Calculations on a (11-20) slab of SnLiCsCl6 (P312, #149) (9.8 Å film) with DFT-r2SCAN yield a VBM depth below vacuum of 6.76 eV.
With DFT-HSE06, we obtain for a scandium dopant on a lanthanum site (8-fold site) in La2SiO5 (P21/c, #14) (1 in 8) a lattice constant a of 9.067 angstrom, a b of 7.645 angstrom, a unit-cell parameter c of 6.925 angstrom and a ΔV/V (per-atom volumes) of -3.377 %.
With DFT-r2SCAN, we obtain for BaCa3W2O6F8 (P1) (remark: doubtful: it includes the strain energy of another functional's geometry) a formation enthalpy of -3.38 eV atom⁻¹.
Calculations on a nitrogen dopant on an oxygen site in a sheet of SnO (12.5% N) with r2SCAN+rVV10 yield a N(E) within ~0.4 eV of E_F of 0.235 states/eV per atom.
Calculations on Al2Th2C3 (Pnnm, #58) with DFT-HSE06 yield a N(E) within ~0.4 eV of E_F of 0.080 states/eV per atom.
With DFT-HSE06, we obtain for CuBSSe (I212121, #24) a K_0 of 103 GPa.
With PET-OMat-S (machine-learned potential), we obtain for a mercury dopant on an aluminum site (site 2 of 3) in Al3Cu3Ti2 (Pmmm, #47) (1 in 12) an energy of substitution of 1.24 eV.
Calculations on Hf substituting for Pd in PdAl (P213) (1 in 16) with MACE-MPA-0 (machine-learned potential) yield an energy of substitution of 2.17 eV.